With r2SCAN with independent particles and HSE06's gap, we obtain for tetragonal Ag<sub>3</sub>SbO<sub>4</sub> (No. 91) (gap: HSE06, wavelength: 589, thickness: 500) a spread of the onset of absorption between polarisations of 0.42 eV, an absorption coefficient at 589 nm of 4.07 per μm, a limiting solar efficiency of a film 500 nm thick of 19.5 % and an electronic permittivity by independent particles of 5.25.